Simulation summary

Ba3Sn4Ge2 [P-3m1] by r2SCAN → energy relative to competing phases 21 meV/atom, atomization energy per atom 3.64 eV per atom
ScTa6Ge [Pm] by r2SCAN (remark: the magnetic order is undecided) → magnetization M 0.01 Bohr magnetons per atom
FeZrF7 [Fddd] by PET-OMat, harmonic, on a structure that the potential relaxed and DFT didn't → minimum optical mode frequency at Γ from a machine-learning force field (MLFF, imaginary modes negative) 39 cm⁻¹, maximum phonon frequency at Γ from a machine-learned interatomic potential (no NAC) 636 cm⁻¹, lowest vibrational wavenumber among modes that double the unit cell (machine-learned force field, negative when imaginary) 40 cm⁻¹, most negative phonon frequency (MLIP, 0 if no imaginary modes) 0 cm⁻¹, highest phonon wavenumber calculated with a machine-learning force field 650 cm⁻¹, ⟨ωph⟩ (ML potential) 282 cm⁻¹
Ga2V5S8 [P1] by r2SCAN → compression modulus 70 GPa
Ti5Mn4 [P-31m], double counting: fixed, bands: pbesol, kelvin: 600 by PBEsol+DMFT at 600 K with a fixed double counting, paramagnetic → DMFT bandgap Eg in the PM phase 0.0 eV, DMFT quasiparticle mass enhancement m*/mb 1.60, electronic specific heat coefficient γ per formula unit from dynamical mean-field theory 53.8 mJ/(mol K²), largest long-time local moment (z component, paramagnetic DMFT) 0.80 μB, largest instantaneous local magnetic moment along one axis from DMFT 2.20 μB
Fe4Hf3O12 [R3m] by r2SCAN+U → density 6.86 g/cm3
SiB20P20 [P1] by r2SCAN → formation enthalpy -0.45 eV per atom
CuGe2Sb2 [Pm] by r2SCAN+rVV10 → formation enthalpy 0.06 eV per atom
GaGeCO6 [P-1] by r2SCAN+rVV10 → formation enthalpy -1.59 eV per atom
BaB2C2 [I4/mcm] by r2SCAN+rVV10 → density 4.61 g/cm3, atomization energy per atom 6.37 eV per atom
ZrFe4Si2 [P42/mnm] by PBEsol → formation enthalpy -0.58 eV per atom
LaMg2MnGaP4 [P2_1/m] by r2SCAN+rVV10 → density 3.56 g/cm3, energy relative to competing phases 175 meV/atom, atomization energy per atom 3.92 eV per atom
Ni3VO5 [C2/m] by r2SCAN+U → V/N 10.0 Å3/atom
NaVSe2 [R-3m] by r2SCAN+rVV10 → modulus of elasticity in shear 31 GPa, Young modulus 78 GPa
Sb(BF4)F4 [Cmcm] by r2SCAN+rVV10 → V/N 12.8 Å3/atom
LiGeSe [P-3m1] by PBEsol → magnetization M 0.00 Bohr magnetons per atom